Compound & Symmetry & System & Method & Remark & Result \\
\hline
gas-phase dissociation GeCl2(NMe3)⁻ (in loosely held pieces) → GeCl2⁻ + NMe3 & - & - & ωB97M-V//ωB97X-D3(BJ) & not checked against measurements & dissociation energy D_0 0.22 eV \\
vacancy-compensated Mg-doped Hf$_{0.5}$Zr$_{0.5}$O$_{2}$ in the antipolar Pbca structure, 3.12% Mg on cation sites, 1.56% V_O on O sites & - & polar-phase (111) in-plane lattice, ε$_{∥}$ = -3%, this phase in its lowest-energy epitaxial orientation, single quasirandom Zr$_{16}$Hf$_{15}$MgO$_{63}$ supercell & r2SCAN+rVV10 & not checked against measurements & short lattice constant of the pseudocubic cell 4.968 Å; intermediate pseudocubic lattice parameter 5.029 Å; largest pseudocubic lattice parameter 5.177 Å \\
In-Ga-Zn oxide (amorphous, 4:2:3 metal atomic ratio) & - & In atom (bonded to 5 O; 2.52 Å from the defect) at an O vacancy holding two H (charge +2; as one H on metal and a hydroxyl; the missing O was bonded to 1 In, 1 Ga and 2 Zn; nearest metals Ga at 1.8 Å, Zn at 2.1 Å, In at 2.5 Å, Zn at 2.9 Å and Zn at 3.5 Å) & r2SCAN meta-GGA & such values missed their lab check, which had only other elements; a learned potential made the glass & ¹¹⁵In quadrupole coupling C_Q (eQV_zz/h) 234 MHz; EFG tensor asymmetry 0.81 \\
InGaZnO$_{4}$ & P2/m & nearest-neighbor H$_{i}$–O$_{i}$ pair, Ga and Zn ordered in rows, charge 0, spin 1/2, about C1 symmetry, nucleus: O with 1 Ga at 1.84 Å and 2 Zn at 1.95 to 2.02 Å, 2.33 Å from the atom with the most spin & HSE06 hybrid DFT & this charge is never the stable one & spin-up minus spin-down p occupation in the atom's PAW sphere 0.166 electrons \\